Calculated properties

Calculations on the reaction HfCl2* → HfCl* + Cl* on Si-terminated HfSi(210) (axes b < c < a) with harmonic transition-state theory on r²SCAN+rVV10//rev-vdW-DF2 (remark: the same calculation in rev-vdW-DF2 missed its lab check on barriers) yield a log10 of the forward rate constant in s⁻¹ at 200 °C of -2.7, a log10 of the forward rate constant in s⁻¹ at 300 °C of 0.1, a log10 of the forward rate constant in s⁻¹ at 400 °C of 2.1 and a log10 of the backward rate constant in site⁻¹ s⁻¹ at 300 °C and unit coverages of 10.3.
With HSE06 on r²SCAN geometries, we obtain for an H atom (of a hydroxyl; nearest O at 0.995 and 1.81 Å; its O has Ga at 1.93 Å (which has 4 O), Zn at 2.06 Å (4 O), Zn at 2.23 Å (5 O)) at an O vacancy holding two H (charge +2; as one H on metal and a hydroxyl; the missing O was bonded to 1 In, 1 Ga and 2 Zn; nearest metals In at 2.0 Å, Zn at 2.2 Å, Zn at 2.4 Å, Ga at 2.6 Å and Zn at 3.5 Å) in a-In–Ga–Zn–O with cation ratio In:Ga:Zn = 1:1:2 (remark: such values missed their lab check, which had only other elements; a learned potential made the glass; includes a lasting rearrangement of the glass) a quadrupolar coupling C_Q(²H) of 0.209 MHz and an EFG asymmetry parameter η of 0.04.
With PBEsol on HSE06 geometries, we obtain for an interstitial N atom in alpha-aluminium oxide (charge +1, spin 1, about C1 symmetry, nucleus: Al with 6 O at 1.79 to 1.99 Å, 2.4 Å from the atom with the most spin) (remark: a lower, rearranged state exists; the ground state is unsure) a quadrupole coupling constant CQ(²⁷Al) of 5.34 MHz and a net spin within the atom's Voronoi cell of 0.010 electrons.
With r²SCAN with semicore states, we obtain for an In atom (bonded to 5 O at 2.07 to 2.22 Å) in amorphous In-Ga-Zn oxide (In:Ga:Zn = 1:2:1) (defect-free, quenched sample 1) (remark: such values missed their lab check, which had only other elements; a learned potential made the glass) a ¹¹⁵In NQCC (C_Q) of 168 MHz.
Calculations on SiH2I2 on Ta-ended bare θ-TaN(0001) (coverage 1.12 per nm², reacted: split into SiH2 (on Ta) and 2 × I (on Ta), 2 I-Si bonds opened) with rev-vdW-DF2 (remark: the same calculation in r2SCAN+rVV10 missed its lab check; the surface is metastable, as it has a lower form) yield a reactive adsorption energy relative to the gas-phase molecule (negative = exothermic) of -6.61 eV.
With unimolecular rate theory on PBE0-D3(BJ), we obtain for gaseous CH3CH(CH3)OH (10 Pa in 100 Pa of N2) (remark: the same calculation in ωB97M-V missed its lab check on main-group rates) a log10 of the total unimolecular decomposition rate constant in s⁻¹ at 100 °C, one-step channels of -23.5, a log10 of the total unimolecular decomposition rate constant in s⁻¹ at 200 °C, one-step channels of -15.7, a log10 of the total unimolecular decomposition rate constant in s⁻¹ at 300 °C, one-step channels of -10.5, a log10 of the total unimolecular decomposition rate constant in s⁻¹ at 400 °C, one-step channels of -6.9 and a temperature at which the total single-step unimolecular decomposition rate constant reaches 0.01 s⁻¹ of 580 °C.
Calculations on an O atom (bonded to 1 Ga and 3 Zn; 2.75 Å from the defect) at an O vacancy holding one H (charge +1; as H on metal; the missing O was bonded to 1 In, 1 Ga and 1 Zn; nearest metals Ga at 1.7 Å, Zn at 2.0 Å, In at 2.3 Å, Ga at 2.8 Å and Ga at 3.3 Å) in low-density a-InGaZnO4 (ρ = 5.53 g/cm³) with DFT (r2SCAN) (remark: such values missed their lab check; a learned potential made the glass; includes a lasting rearrangement of the glass) yield a C_Q(¹⁷O) of -2.48 MHz and an EFG asymmetry parameter η of 0.47.
Calculations on gaseous GeCl3(OPh) (name: trichloro(phenoxy)germane) with ωB97X-D3(BJ) yield a ZPE of 2.740 eV.
Calculations on MoCl5 adsorbed on a full inhibitor layer of acetone (bound by acetone → C3H5O* + ½ H2; 4.6 per nm²), less one molecule per cell, on clean Mo(110) surface (1.54 nm² cell, gas at 10 Pa) with transition-state theory on r²SCAN+rVV10 (remark: not checked against measurements; the inhibitors move aside, over an unknown barrier; with estimated vibrations) yield a log₁₀ of the equilibrium fractional surface coverage of the undissociated molecule at 400 °C, reactions excluded of 0.0.
With PBEsol + non-self-consistent spin-orbit coupling on rescaled r²SCAN geometries, we obtain for a free-standing 3.04 nm thick (100) film of Rh in Fm-3m (16 atomic layers, 300 K, current along [011]) (remark: not checked against measurements) a ballistic conductance per unit width of 67.7 G₀/nm, an area-specific ballistic conductance G_bal/A of 1.73 ×10¹⁵ S/m², a ballistic conductance per unit area relative to bulk of 0.759 and a σ/σ_bulk in the constant relaxation time approximation with τ = τ_bulk of 0.597.
With r²SCAN+rVV10, we obtain for the reaction [C2H4S2]H* + MoCl5 → [C2H4S2]MoCl4* + HCl at a full inhibitor layer of 1,2-ethanedithiol (bound by ethanedithiol + NH2* → C2H5S2* + NH3; 3.4 per nm²), less one molecule per cell, on amorphous Si3N4 with surface densities of 4.3 NH2 and 4.3 NH per nm² (1.16 nm² cell) (remark: one patch of a glass that a learned potential made; the reference layer relaxed to a lower form; the slab has a lower form) a QTAIM charge of the reacting S atom at the transition state of -0.32 e, a QTAIM charge of the reacting H atom at the transition state of 0.33 e, a QTAIM charge of the reacting Mo atom at the transition state of 1.97 e and a QTAIM charge of the reacting Cl atom at the transition state of -0.47 e.
Calculations on the gas-phase ion-pair formation e⁻ + TeOCl2 → TeCl2⁺ + O⁻ + e⁻ with CCSD(T)//ωB97X-D3(BJ) (remark: not checked against measurements) yield a 0 K thermochemical limit for the reaction of 11.20 eV.
With hybrid DFT (HSE06), we obtain for polar orthorhombic ZrO2 doped with 6.25% La (cation-site basis) with both compensating (1.56%) and uncompensated (3.12%) vacancies on the O sites (stress-free, one quasi-random Zr30La2O61 cell) (remark: not checked against measurements) a Hill-averaged bulk modulus of 189 GPa and an isotropic aggregate shear modulus, (GV + GR)/2 of 95 GPa.
Calculations on hcp Ru(10-10) surface covered by a thin TiN layer quenched from the melt (layer of 43 atoms per nm², mean of 2 samples, cut with its top layer 0.78 Å above the next, 92 Å² surface cell) with PBEsol + Boltzmann transport (remark: the same calculation in r2SCAN missed its lab check; a learned potential made the layer; so thin a layer can crystallize, which makes the result depend on the cell; a lower electronic state was found but not used) yield a degree of diffuse electron scattering, 1 - p (0 when purely specular) of 0.720, a current-direction-averaged slope of film resistivity versus inverse thickness per surface, thick-film limit of 4.88 μΩ cm nm, a resistivity increase due to surface scattering times film thickness, per surface, for thick films carrying current along [1-210] of 6.36 μΩ cm nm and a resistivity increase due to surface scattering times film thickness, per surface, for thick films carrying current along [0001] of 3.40 μΩ cm nm.
Calculations on Al–O bond cleavage in Al(OH)F(H2O)-OAl(OH)2(H2O) (a cluster model of Al2O3) by HCl in aqueous solution (3 further explicit waters, etchant at 1 mol/L, its parts already together, a path on which the metal first binds the new group) with ωB97M-V/C-PCM//B3LYP-D4 (remark: this method missed its lab check; includes the metal's uptake of water; the metal may hold too few waters; forms with a further bridge, which can be much lower, were left out) yield a free energy of the pre-reaction complex with respect to the isolated reactants at 25 °C of -87.1 kJ/mol, a Gibbs energy of activation Δ‡G for TS1 measured from the isolated reactants (formation of the Al-Cl bond, 25 °C) of -48.4 kJ/mol, a G_rel of the intermediate after coordination of a new non-water ligand to the metal and before bond cleavage (25 °C, reference: separated reactants) of -80.2 kJ/mol, a Gibbs free energy of TS2 (Al–O bond cleavage) relative to the separated reactants at 25 °C of -1.0 kJ/mol and a free energy of the product complex with respect to the isolated reactants at 25 °C of -58.5 kJ/mol.
Calculations on an O atom (bonded to 2 In and 1 Ga; 1.58 Å from the defect) at interstitial H (charge +1; as a hydroxyl; nearest metals Ga at 2.3 Å, In at 2.4 Å, Ga at 2.5 Å, Ga at 2.8 Å and In at 3.0 Å) in a-In–Ga–Zn–O with cation ratio In:Ga:Zn = 2:1:1 with HSE06 on r²SCAN geometries (remark: such values missed their lab check; a learned potential made the glass) yield a C_Q(¹⁷O) of -3.97 MHz.
Calculations on gaseous InBr3(OMe2) (name: tribromo(dimethyl ether)indium) with B2GP-PLYP-D3(BJ)//ωB97X-D3(BJ) (remark: not checked against measurements) yield a VIE of 10.21 eV, an adiabatic ionisation energy of 9.37 eV, a vertical electron affinity (VEA) of 0.44 eV, an adiabatic electron affinity (optimised anion fragmented but still loosely held together) of 1.61 eV and a negative-ion vertical detachment energy (ion made up of loosely held fragments) of 3.46 eV.
With HSE06 on r²SCAN geometries, we obtain for an O atom (bonded to 4 Zn; 2.90 Å from the defect) at interstitial H (charge +1; as a hydroxyl; nearest metals Zn at 2.4 Å, Zn at 2.6 Å, Zn at 2.6 Å, In at 2.7 Å and Zn at 2.8 Å) in indium zinc oxide (amorphous, 1 In per 2 Zn) (remark: such values missed their lab check; a learned potential made the glass) a C_Q(¹⁷O) of 2.45 MHz.
With RPBE//rev-vdW-DF2, we obtain for SiClF2 adsorbed on Si-terminated ZrSi2(021) (axes c < a < b) (remark: the same calculation in rev-vdW-DF2 missed its lab check) an energy of formation from HF(g), SiH4(g), HCl(g) and H2(g) of -3.30 eV.
Calculations on H-decorated O vacancy near the interface of amorphous SiO2 on amorphous InGaZnO4 (6.4 Å into the amorphous InGaZnO4 from interface 1) with DFT (r2SCAN) (remark: one site in one model; the passivant doesn't stay bonded at the defect; this method missed its lab check) yield a r(O-H) at charge +3 of 1.013 angstrom, an O-H stretch harmonic vibrational frequency in the +3 charge state of 2765 cm^-1, a harmonic O-D stretch wavenumber at charge state +3 of 2013 cm^-1 and an anharmonic O-D stretch wavenumber at charge state +3 of 1732 cm^-1.
With harmonic transition-state theory on RPBE//rev-vdW-DF2, we obtain for the reaction Ni(CH3C(CH2)CH3)Cl* → NiCl* + CH3C(CH2)CH3* on Al/Ni-terminated NiAl(110) (remark: only an estimate, as no saddle converged) a log10 of the forward rate constant in s⁻¹ at 200 °C of -2.6, a log10 of the forward rate constant in s⁻¹ at 300 °C of 0.2, a log10 of the forward rate constant in s⁻¹ at 400 °C of 2.2 and a log10 of the backward rate constant in site⁻¹ s⁻¹ at 300 °C and unit coverages of 4.7.
With HSE06-D3(BJ)//r²SCAN+rVV10, we obtain for the reaction Si-H* + SnCl4 → Si-SnCl3* + HCl on Si(110), with one H on each top Si atom (1.25 nm² cell) (remark: r2SCAN+rVV10 missed its lab check on barriers) a surface reaction barrier starting from the adsorbed state of 1.84 eV and an ETS − E(separated reactants) of 1.36 eV.
With r²SCAN on r²SCAN+rVV10 geometries, we obtain for free-standing GeO2 in the rutile structure (P42/mnm, (101) slab, thickness = 6 cation layers) (2×1 cell, with 2 H2O taken up on each face per 46 Å² cell) (remark: not checked against measurements) an energy relative to bulk rutile (P42/mnm) and isolated H2O at 0 K of 137.5 meV per cation.
With scalar-relativistic r²SCAN, we obtain for a pair of neutral Ca and Ir atoms in vacuum (lowest electronic state found, spin-unrestricted) a net number of unpaired electrons at 0.3 Å of 1, a net number of unpaired electrons at 0.35 Å of 1, a net number of unpaired electrons at 0.4 Å of 1, a net number of unpaired electrons at 0.45 Å of 1, a net number of unpaired electrons at 0.5 Å of 1 and a net number of unpaired electrons at 0.6 Å of 1.